r2SCAN meta-GGA predicts that an In_Zn center (site 1 of 2) in CdZn2Te3 in P63mc (1 in 12) (remark: doubtful) has a ΔE_sub of 1.04 eV. DFT (PBE) gives a Ni_Ir center in IrCu6Al in P4/mmm (1 in 4) a ΔE_sub of -0.21 eV. PET-OMat-S (machine-learned potential) gives Pt substituting for Ni in B2 NiMn in Pm-3m (1 in 16) a ΔE_sub of -0.52 eV. PET-OMat-S (machine-learned potential) predicts that a Ga_Hg center in Cd3HgS2Se2 in Pm (1 in 4) has a ΔE_sub of -0.69 eV. r2SCAN meta-GGA gives a Nb_Cr center in hexagonal CrSi2 (1 in 9) a ΔE_sub of 0.03 eV. DFT-LDA gives Al substituting for Si in Zr3Cu4Si2 in P31m (1 in 6) (remark: doubtful: it includes the strain energy of another functional's geometry) a ΔE_sub of 1.15 eV. PET-OMAD-S (machine-learned potential) gives Zr substituting for Ti (8-fold site) in Ti5Si3C in P63/mcm (1 in 20) a ΔE_sub of 0.56 eV. revPBE gives a P_C center in LiC in Immm (1 in 16) (remark: doubtful: it includes the strain energy of another functional's geometry) a ΔE_sub of 1.41 eV.